Computed values

Compound & Symmetry & System & observed & Method & Remark & Result \\
\hline
NbSb$_2$(110) surface & #12 & film 10.0 angstroms in thickness & - & PET-OMAD-S (machine-learned potential) & - & surface energy 1.14 J/m² \\
HfGeO$_4$ & #65 & neutral interstitial H, 24-site supercell & - & GGA-PBEsol & - & largest shift of a host atom 0.230 Å \\
cubic RbBH$_4$(001) surface & #216 & film 17.4 angstroms in thickness & - & HSE & - & theoretical smallest direct gap 6.742 eV \\
hcp Li & - & substitutional Ga impurity, sublattice concentration 1/36 & - & GGA-PBE & - & substitution energy -0.84 eV \\
YAlSc$_2$In$_2$N$_6$ & #5 & - & - & GGA-PBE & - & density 5.963 g/cm³; mean distance to the nearest neighbour 2.190 Å; lattice constant a 5.598 Å; lattice constant b 9.769 Å; lattice constant c 5.574 Å; β of the conventional cell 108.4 ° \\
Pb$_2$ZrTiO$_6$(010) surface & #38 & film 12.0 angstroms in thickness & - & GGA-PBE & - & mean distance to the nearest neighbour 2.026 Å; distance between the film's outermost nuclei 11.60 Å; shortest distance between two atoms 1.735 Å \\
Nb$_6$GaGe & #200 & - & - & DFT-LDA & - & formation energy -0.28 eV per atom \\
Ta2Nb2AsP3 & C2 & - & - & PET-OMAD-S (machine-learned potential) & - & shear modulus (Hill average) 96.93 GPa; Young's modulus (Hill average) 247.6 GPa; Poisson's ratio (Hill average) 0.277 \\
Ge$_3$Si$_2$C$_3$(11$\bar{2}$0) surface & #156 & film 6.6 angstroms in thickness & - & GGA-PBE & doubtful & work function 4.39 eV \\
pyrite CoS$_2$(001) surface & - & film 8.1 angstroms in thickness & - & r²SCAN & - & net magnetic moment 0.33 μB per atom \\
Mg$_3$Cd$_3$Se$_4$S$_2$ & #8 & - & - & PBE+D2 & doubtful: it includes the strain energy of another functional's geometry & energy of mixing from MgCdS2 and MgCdSe2 in the P3m1 structure 1.431 meV/atom \\
HfSSe & #156 & sheet, 2-layer stack & - & DFT-LDA & - & mean electron effective mass 0.35 electron masses \\
niccolite (NiAs) & - & neutral As monovacancy, 32-site supercell & - & GGA-PBE & - & mean outward shift of the defect site's first shell of neighbours 0.153 Å; largest shift of a host atom 0.161 Å \\
MgCd$_3$O$_4$ & #221 & - & - & SevenNet-l3i5 (machine-learned potential) & - & formation energy -1.34 eV per atom \\
KCl(001) surface & - & film 15.6 angstroms in thickness & surface energy 0.11 J/m² ((001) face, extrapolated to 0 K, cleavage or contact angle) & GGA-PBEsol & - & surface energy 0.13 J/m² \\
GeSi$_3$O$_8$ & #10 & B-on-Si substitution (site 1 of 2), sublattice concentration 1/12 & - & GGA-PBE & - & substitution energy 4.99 eV \\
WMo$_3$N$_4$ & #187 & - & - & GGA-PBE & - & lattice constant a 2.861 Å; lattice constant c 11.46 Å \\
Ti$_4$GaAl$_3$ & #47 & Nb-on-Ti substitution, sublattice concentration 1/16 & - & GGA-PBE & - & lattice constant a 2.825 Å; lattice constant b 5.639 Å; lattice constant c 8.107 Å; mean distance from the doped site to its 12 nearest neighbours 2.846 Å; change in volume per atom 0.218 % \\
In$_2$PSb(11$\bar{2}$0) surface & #160 & film 4.4 angstroms in thickness & - & GGA-PBEsol & - & surface energy 0.40 J/m² \\
Mg5Se2Te3 & C2/m & neutral Te vacancy (site 2 of 2), 40-atom cell & - & GGA-PBE & - & theoretical gap between filled and empty levels 0.000 eV \\
Sb4SeTe5 & P2/m & sheet, 2 layers & - & PBE+D3(BJ) & - & cleavage energy 0.45 J/m² \\
rock-salt ZrN & #225 & neutral interstitial O, Zr-rich case, periodic cell with 32 atoms & - & SevenNet-l3i5 (machine-learned potential) & - & formation energy -0.40 eV \\
Al$_2$PSb(11$\bar{2}$0) surface & #156 & film 4.1 angstroms in thickness & - & GGA-PBEsol & - & surface energy 0.55 J/m² \\
RbKBi$_4$ & #119 & - & - & GGA-PBE & - & volume 38.2 Å³ per atom \\
zinc-blende SnGe & - & - & - & GGA-PBEsol & - & density of states within about 0.4 eV of the Fermi level 0.069 states/eV per atom \\
zinc-blende SiGe & - & - & Si0.5Ge0.5 (alloy, amorphous): optical gap 1.45 eV (film, hydrogenated a-Si,Ge:H, about 50 at.% Ge, glow discharge, Tauc plot) & GGA-PBE & - & theoretical widest gap near the Fermi level 0.577 eV; theoretical gap between filled and empty levels 0.577 eV \\
MoWSi4 & Cmmm & - & - & DFT-LDA & - & theoretical band gap 0.00 eV \\
GaAlNP(11$\bar{2}$0) surface & #156 & film 7.0 angstroms in thickness & - & HSE & - & electron affinity 3.80 eV \\
Bi$_4$TeS$_5$ & - & sheet & - & DFT-LDA & doubtful: it includes the strain energy of another functional's geometry & energy of mixing from Bi2Te3 and Bi2S3 as such sheets 49.64 meV/atom \\
FeCo$_6$(11$\bar{2}$0) surface & #166 & film 6.1 angstroms in thickness & - & GGA-PBEsol & - & mean distance to the nearest neighbour 2.363 Å; distance between the film's outermost nuclei 5.025 Å; shortest distance between two atoms 2.331 Å \\
Bi2Te3-type In$_2$Te$_3$(11$\bar{2}$0) surface & #166 & film 6.4 angstroms in thickness & - & GGA-PBE & - & density of states within about 0.2 eV of the Fermi level 0.351 states/eV per atom \\
Ru & - & (0001) film, about 13 Å thick, with Pd for the outermost Ru & - & DFT-LDA & - & work function 5.42 eV \\